First-principles data

Task: estimate the r2SCAN+rVV10 result for an unsupported 10-cation-layer (101) slab cleaved from ferroelectric o-Hf0.5Zr0.5O2 (Pca21) (polar axis c, Hf and Zr in alternate planes, bare) (remark: not checked against measurements).
Answer: average metal–oxygen bond distance for O bonded to 2 cations at the positively poled surface 2.01 angstrom, average Bader charge of 2-fold coordinated O on the positive polar surface -1.25 e, average metal–oxygen bond distance for O bonded to 3 cations at the positively poled surface 2.14 angstrom and average Bader charge of 3-fold coordinated O on the positive polar surface -1.32 e

Task: estimate the r2SCAN+rVV10 result for an unsupported 12-cation-layer (101) slab cleaved from ferroelectric o-HfO2 (Pca21) (polar axis c, bare) (remark: not checked against measurements; it may have no barrier to the lower form; only metastable).
Answer: average metal–oxygen bond distance for O bonded to 2 cations at the negatively poled surface 1.98 angstrom, average Bader charge of O bonded to 2 cations at the negative polar face -1.24 e, average metal–oxygen bond distance for O bonded to 3 cations at the negatively poled surface 2.12 angstrom and average Bader charge of O bonded to 3 cations at the negative polar face -1.30 e

Q: What does r2SCAN+rVV10 give for a free-standing (101) film of 4 cation layers cut from polar orthorhombic (Pca21) ZrO2 (polar axis c, bare) (remark: not checked against measurements)?
A: The average metal–oxygen bond distance for O bonded to 2 cations at the positively poled surface is 2.00 angstrom, the average Bader charge of 2-fold coordinated O on the positive polar surface is -1.26 e, the average metal–oxygen bond distance for O bonded to 3 cations at the positively poled surface is 2.14 angstrom and the average Bader charge of 3-fold coordinated O on the positive polar surface is -1.32 e.